TS2 for Hf–O cleavage in HfF3-OHf(OH)3 (HfO2 cluster model) by F⁻ in water, 3 further explicit waters, etchant at 1 mol/L, a path on which the metal first binds the new group; at this point: Hf-O breaks by ωB97M-V/SMD//B3LYP-D4 => Hf-O Wiberg bond order (bond to the leaving group) 0.06, IAO partial charge of the central Hf 1.95 e, IAO partial charge of the leaving oxygen atom -0.90 e